compound & system & functional & remark & result \\
\hline
amorphous 4:1:1 indium-gallium-zinc oxide & O atom (bonded to 3 In and 1 Ga; 2.87 Å from the defect) at an O vacancy holding one H (charge +1; as H on metal; the missing O was bonded to 2 In, 1 Ga and 1 Zn; nearest metals Ga at 1.9 Å, In at 2.3 Å, Zn at 2.5 Å, In at 2.7 Å and In at 3.9 Å) & LAK on r²SCAN geometries & such values missed their lab check; a learned potential made the glass & quadrupole coupling C_Q of ¹⁷O -5.37 MHz \\
bare Co(0001) surface & surface Co atom (bonded to 9 Co, and to 2 C of the adsorbate; 0.2 Å above the adsorbate-free surface's top heavy atom) beside the adsorbed product of the step ZnEt* → Zn* + Et* (earlier: ZnEt2 dissociates at its bond to Et), coverage 1.19 per nm² & r²SCAN on r²SCAN+rVV10 geometries & the product may have lower forms & Bader charge of Co (ground state) 0.15 e; Bader charge of Co (with the core hole, counting its charge) 0.03 e; local spin moment of Co (ground state) 1.80 μB; local spin moment of Co (with the core hole) 0.46 μB \\
gaseous VCl3(OSiMe3) & name: trichloro(trimethylsiloxo)vanadium & G0W0@ωB97X-D3(BJ)//ωB97X-D3(BJ) & not checked against measurements & binding energy of occupied level 7 (counted from the highest, with levels of like energy grouped) 12.6 eV; binding energy of occupied level 8 (counted from the highest, with levels of like energy grouped) 12.9 eV; binding energy of occupied level 9 (counted from the highest, with levels of like energy grouped) 12.9 eV; binding energy of occupied level 10 (counted from the highest, with levels of like energy grouped) 13.4 eV; binding energy of occupied level 11 (counted from the highest, with levels of like energy grouped) 13.6 eV; binding energy of occupied level 12 (counted from the highest, with levels of like energy grouped) 13.7 eV \\
low-density a-InGaZnO$_{4}$ model with ρ = 4.75 g·cm⁻³ & In atom (bonded to 5 O; 3.94 Å from the defect) at interstitial H (charge -1; as a hydroxyl; nearest metals In at 2.5 Å, Zn at 2.7 Å, Zn at 2.7 Å, In at 3.6 Å and Ga at 3.6 Å) & r2SCAN meta-GGA & not checked against measurements; a learned potential made the glass; metals trap two of the electrons, and in HSE06 such forms are almost never as stable as charge +1; without the cell's charged background, about 0.2 eV higher per unit of positive charge; with the core hole its sign may differ & initial-state In 1s binding-energy shift (relative to its element's mean in the defect-free film) -0.40 eV; initial-state In 1s binding-energy shift (relative to the same atom without the defect) -0.13 eV \\